Computed values

With DFT-PBE, we obtain for Pd₂Ga (Pnma, #62) a density ρ of 10.40 g/cm^3, a decomposition energy (negative if stable) of -31 meV/atom, a cohesive energy (E_coh) of 3.98 eV per atom and an electronic density of states at the Fermi level N(E_F) of 0.43 per eV per atom.
Calculations on Mn₂FeCl₆ (P2₁2₁2, #18) with r2SCAN+U+rVV10 yield a formation energy per atom of -1.48 eV per atom.
With DFT-PBEsol, we obtain for Ti2Nb2As3 (I213) a volume of 16.2 Å³/atom.
Calculations on HfWO₄ (P2₁/c, #14) with DFT-r2SCAN yield a site magnetic moment (max.) of 0.90 μB, a net magnetization of 0.00 T, an absolute value of the spin polarization at E_F of 0.0 % and a ferromagnetic stabilization energy relative to the lowest competing magnetic order of -9 meV per magnetic atom.
Calculations on CsTa3S6 (P-62m) with r2SCAN+rVV10 yield a site magnetic moment (max.) of 0.05 μB, a net magnetization of 0.02 T and an absolute value of the spin polarization at E_F of 13 %.
With r2SCAN+rVV10, we obtain for Rb2ZrO3 (P-62m) a theoretical smallest direct band-gap energy E_g,dir of 4.16 eV.
Calculations on Na2CuN (Pnma) with DFT-HSE06 yield a theoretical energy gap of 1.76 eV.
Calculations on Ba₂MnNbO₆ (I4/mmm, #139) with r2SCAN+U yield a site magnetic moment (max.) of 3.33 μB, a net magnetization of 0.00 T and a ferromagnetic stabilization energy relative to the lowest competing magnetic order of -9 meV per magnetic atom.